Computed values

* Ga2CrNpO8 (Cmmm): HSE06 hybrid DFT calculated band gap E_g 2.43 eV
* NaLiV2O6 (C2/c): r2SCAN meta-GGA ΔE(VB1–VB2) 0.00 eV
* YHf3Ir2 (Pmc21), 193Ir Mössbauer spectroscopy: r2SCAN meta-GGA mean IS (vs. metallic Ir) 2.36 mm/s
* CoIr3 (P-6m2): r2SCAN meta-GGA (remark: metallic, and in good metals electrons carry most of the heat) B/G 2.09, compressional wave velocity 5.24 km s⁻¹, shear-wave speed c_s 2.83 km s⁻¹, average acoustic velocity 3.16 km s⁻¹, θ_Debye 395 K, minimum phonon thermal conductivity 1.1 W/mK
* TaNb14W (Cmmm): r2SCAN meta-GGA Ta 5d PDOS at E_F (states/eV/Ta atom) 1.19, Nb 4d PDOS at E_F (states/eV/Nb atom) 1.12, W 5d PDOS at E_F (states/eV/W atom) 0.71
* Mo3Mn (Pm-3n): r2SCAN meta-GGA d(log moment)/d(log volume) 1.35, modulus of hydrostatic compression 224 GPa
* VFeGaC (P-3m1): r2SCAN meta-GGA density of states at the Fermi level 0.40 per eV per atom
* Fe(N2H5)2(SO4)2 (P-1): r2SCAN+U+rVV10 T_ord (mean field) 10 K, asymptotic Curie temperature -10 K, total magnon bandwidth W_mag 1.3 meV, highest magnon speed 1.0 km s⁻¹, min. magnon speed 0.13 km s⁻¹
* Ca2SbS (R-3m): r2SCAN+rVV10 σ_abs/V for a small spherical nanoparticle in water at λ = 400–700 nm 25 μm²/μm³, σ_abs/V for a small spherical nanoparticle in water at λ = 700–1350 nm 8.7 μm²/μm³
* Sr2Zn3F10 (C2/m): r2SCAN meta-GGA effective electron mass in the b direction 0.50 m_e, electron effective mass m_e* at 11° from the (001) normal 0.52 m_e, electron mass 11° off the a-axis 0.54 m_e
* Bi2ZnF8 (C2/m): r2SCAN+SOC spin splitting ΔE_VB 0.00 meV, valence-band linear Rashba/Dresselhaus spin-splitting coefficient 0.00 eV Å, conduction band spin-splitting energy 0.00 meV, conduction-band spin-splitting coefficient α 0.00 eV Å
* CoMnV4O12 (P1): r2SCAN+U bulk modulus B_0 59 GPa
* MgInCl3 (Pnma): r2SCAN+rVV10 ΔE(VB1–VB2) 0.00 eV
* VPt2Zn (P4/mmm): r2SCAN meta-GGA modulus of the zinc nuclear quadrupole coupling e²Qq/h 2.25 MHz, highest nuclear quadrupole resonance frequency of zinc 0.641 MHz
* Y6InGe2Se3 (C2/m): r2SCAN+rVV10 interband ε_2 averaged over 800–2500 nm 20
* Ba4Au3Sn (Pmm2): r2SCAN meta-GGA unscreened intraband plasma energy 2.61 eV, minimum unscreened plasma energy over polarizations 1.47 eV, lowest plasmon frequency 7.25 eV, LSPR quality factor −ε′/ε″ (λ = 633 nm) 0.24, solar absorptance at zero transmittance 51 %, visible transmittance T_vis at a film thickness of 10 nm 46 %